Q: What does GGA-PBEsol give for LaInCuTeSe2 in Pm, #6?
A: The formation enthalpy is -0.82 eV per atom.

Task: estimate the r2SCAN+D3(BJ) result for C12H8N2Se4 in P-1.
Answer: harmonic average of the effective mass of holes over crystal directions 1.443 m_0, Hill-averaged shear modulus G_H 7.25 GPa, E_Hill 18.83 GPa and ν_VRH 0.298

Q: What does TM give for intermetallic TiRh2Al5 in Cm, #8 (remark: doubtful: it includes the strain energy of another functional's geometry)?
A: The formation enthalpy is -0.51 eV per atom.

Q: What does LDA (VWN) give for intermetallic IrMn in P4/mmm, #123 ((001) plane strained biaxially by +0.5%)?
A: The magnetic moment is 0.00 μB/atom.

Q: What does r²SCAN give for the iron cobalt nickel boride FeCoNi6B4 in Amm2, #38 (P = 8 GPa)?
A: The density of electronic states g(E) within roughly 0.4 eV on either side of the Fermi level is 0.638 states/eV per atom, the spin polarization ratio near the Fermi energy is -31.47 % and the largest single-site spin moment (m_max) is 2.613 μ_B.

Q: What does HSE give for the titanium vanadium sulfide TiV2S6 in P-31m, #162?
A: The theoretical E_g is 0.00 eV.

In the lab, Fe2Si (phase not stated) shows a formation enthalpy of -77.9 kJ/mol, or -0.269 eV/atom.
Task: estimate the GGA-PBEsol result for the iron silicide Fe2Si in P-3m1, #164 (ferromagnetic).
Answer: formation enthalpy -0.48 eV per atom

Q: What does r²SCAN give for Pb3Be3S2Se4 in Cm?
A: The volume is 25.2 A^3/atom.

Task: estimate the HSE result for ordered Cd0.125Zn0.875O in P3m1, #156.
Answer: theoretical E_g 1.72 eV

Task: estimate the r²SCAN result for the bismuth nickel oxide BiNiO3 in Imma, #74.
Answer: calculated density 9.391 g cm⁻³, mean distance to the closest neighbouring atom 2.040 Å, lattice constant a 5.326 Å, unit-cell parameter b 7.645 Å, cell length c 5.484 Å and smallest separation between any bismuth atom and another atom 2.386 Å

Task: estimate the GW (G0W0 from PBEsol) result for CsCl-type PdAl (biaxially strained by +1.6% in the (001) plane, cell otherwise fixed).
Answer: density of electronic states g(E) within roughly 0.2 eV on either side of the Fermi level 0.328 states/eV per atom and mean Fermi velocity ⟨v_F⟩ 10.14 10⁵ m/s

Task: estimate the GAM result for the francium silver copper telluride FrAg2CuTe2 in C2/m, #12 (keeping the FrAg2CuSe2 lattice).
Answer: Debye temperature from elastic wave velocities 121.9 K

Q: What does HSE give for the molybdenum niobium arsenide MoNbAs3 in C2/m, #12 ((100) plane strained biaxially by -1.6%)?
A: The density of electronic states g(E) within roughly 0.2 eV on either side of the Fermi level is 0.353 states/eV per atom.

Task: estimate the MACE-MPA-0 (machine-learned potential) result for the magnesium cadmium mercury selenide MgCdHg2Se4 in P3m1, #156.
Answer: formation enthalpy -0.58 eV per atom

Task: estimate the r²SCAN result for AlGa4NP4 in R3m, #160 (biaxially strained by -4.5% in the (0001) plane, cell otherwise fixed).
Answer: strain energy per atom 61.69 meV atom⁻¹ and avg. in-plane stress (+ = tension) -13.24 GPa

Q: What does WC give for the barium gallium niobium oxide Ba2GaNbO6 in Fm-3m, #225 (remark: doubtful)?
A: The CBM effective mass is 1.57 m_0.